Simulation summary

hydroxylated α-cristobalite SiO2(101) with 4.9 single silanols per nm², reaction O-Ge(OEt)3* + Sb(SiMe3)3 → O-Ge(OEt)2(Sb(SiMe3)2)* + SiMe3(OEt) (ligand swap with a co-reactant; following O-H* + Ge(OEt)4 → O-Ge(OEt)3* + EtOH; the grafted Ge is bonded to one O of the surface), 1.63 nm² cell by r2SCAN+rVV10 → Bader charge of the reacting Ge atom at the transition state 1.98 e, Bader charge of the reacting O atom at the transition state -1.27 e, Bader charge of the reacting Sb atom at the transition state -0.47 e, Bader charge of the reacting Si atom at the transition state 2.67 e